Computed values

With r²SCAN+U, we obtain for rhombohedral AsNiO3 (R3, No. 146) a formation energy of -1.16 eV per atom. Calculations on T2-phase B2GeTa5 with r²SCAN yield a formation energy of -0.66 eV per atom. With r²SCAN, we obtain for cubic F6HfMg (Fm-3m, No. 225) a density of 4.18 g/cm³, an energy above competing phases of -10 meV/atom and a cohesive energy of 5.66 eV/atom. With r²SCAN+DMFT at 600 K with a fixed double counting, we obtain for monoclinic Fe5Ga2Si (C2/m, No. 12) (double counting: fixed, bands: r2scan, kelvin: 600) a magnetic ions' share of the states at the poorer edge of the gap by DMFT, taken as 0 if there is no gap or a wide band sets it of 0.00 % and a mean lasting moment of the Fe atoms by DMFT of 1.43 μB. Calculations on rhombohedral Bi3O6Sc (R-3, No. 148) with HSE06 yield a calculated band gap of 2.99 eV. Calculations on orthorhombic SSb2Se2 (Pnma, No. 62) (light: sun, lifetime: 1, gap: HSE06, bands: semilocal) with AMSET (on r²SCAN's bands) yield a mobility of electrons in the cell of 45.2 cm²/(V s) and a mobility of holes in the cell of 7.9 cm²/(V s). Calculations on Mn2Fe3 (C2/c) with PBEsol+DMFT at 600 K with a fixed double counting, paramagnetic yield a paramagnet's gap by DMFT of 0.0 eV, a largest instantaneous local moment along one axis by DMFT of 3.47 μB and a paramagnet's largest lasting local moment along one axis by DMFT of 3.21 μB. Calculations on monoclinic IrO6Y2 (P2_1/c, No. 14) with r²SCAN yield a magnetic moment of 0.00 μB per atom.